Computed values

One impact of a neutral 25 eV Kr atom on Cl-modified Si(100) (10.2 Cl nm⁻² added to the bare p(2×2) buckled-dimer reconstruction) (normal incidence, aimed 0.1 Å from the highest Si atom, on a line passing 1.85 Å from an Cl 1.0 Å above the top and 0.10 Å from an Si at the top, slab at 0 K) was studied in PBEsol on r²SCAN geometries (remark: not checked against measurements; a longer run might end differently; one trajectory, not a mean), where its energy of the relaxed post-impact slab and all outgoing species at rest, relative to the initial slab plus the isolated projectile equals 3.79 eV.